Compound, Theory, Atomic volume [A^3/atom]
NiAs-type beryllium telluride, PBEsol, 18.7